Simulation summary

Formula & Case & Functional & Result \\
\hline
H-passivated Si(100)-2×1 (one H on every dimer atom) after an uptake of 2.5 HCl/nm² & recoil ejection of Cl from the surface, Cl recoil perpendicular to and away from the surface, outermost site, 1 Cl–Si surface bond, cell area 1.18 nm², 0 K & DFT (r2SCAN) & chlorine–silicon bond length to the surface before the kick 2.05 Å; initial Bader charge of the Cl recoil atom -0.75 e \\
α-cristobalite SiO2(101) with 4.9 single silanols per nm², then modified (added HCl: 0.6 per nm²) & recoil ejection of Cl from the surface, Cl bonded to 1 surface Si atom and 1.59 Å lower than the highest atom, initial velocity along the outward normal, 1.63 nm² supercell, T = 0 K & DFT (r2SCAN) & chlorine–silicon bond length to the surface before the kick 2.03 Å; initial Bader charge of the Cl recoil atom -0.75 e; average QTAIM charge of the Si atoms directly bonded to it before the impulse 3.17 e \\